| compound | system | functional | remark | result |
|---|---|---|---|---|
| clean Si(111)-2×2 with adatoms | reaction SiH2Cl2(g) → SiH2Cl* + Cl* (dissociative adsorption; SiH2Cl goes to the Si rest atom and Cl to the Si adatom) at an adatom and the nearest rest atom (bare Si and bare Si), 1.54 nm² cell | RPBE//r2SCAN+rVV10 | not checked against measurements | precursor-state adsorption energy before reaction (negative = bound) 0.18 eV; reaction energy from separated reactants to product -1.40 eV |
| amorphous SiO$_{2}$ with 4.1 OH groups per square nanometer | reaction O-H* + SiMe3(OMe) → O-SiMe3* + MeOH (first ligand exchange), surface supercell of 1.45 nm² | RPBE//r2SCAN+rVV10 | not checked against measurements; one patch of a glass that a learned potential made | precursor-state adsorption energy before reaction (negative = bound) 0.09 eV; reaction energy from separated reactants to separated products -0.05 eV; product-complex energy relative to the separated reactants (products adsorbed, not yet desorbed) 0.06 eV; ΔE$_{des}$ of the gaseous product -0.11 eV |